First-principles data

HSE06 predicts that interstitial O near the a-SiO$_2$/a-InGaZnO$_4$ interface (depth 6.2 Å in a-InGaZnO$_4$ from interface 2, coordination: 1 In + 1 O + 1 Zn (q = +2), 2 Ga + 1 In + 1 Zn (q = -2)) (remark: one site in one model; a metastable level; the glass itself may hold the carrier; the defect moves or rebonds away from this site; this method missed its lab check) has a transition level above valence band of amorphous InGaZnO4 (0/-1) of 2.44 eV, a transition level below conduction band of amorphous InGaZnO4 (0/-1) of 0.19 eV, a transition level above valence band of amorphous SiO2 (0/-1) of 3.62 eV and a transition level below conduction band of amorphous SiO2 (0/-1) of 3.85 eV. HISS predicts that an O vacancy near the interface of amorphous Al2O3 on amorphous InGaZnO4 (2.0 Å into the amorphous Al2O3 from interface 2) (remark: one site in one model; one charge is only metastable; the same calculation in HSE06 missed its lab check) has a transition level above valence band of amorphous InGaZnO4 (+1/0) of 3.57 eV.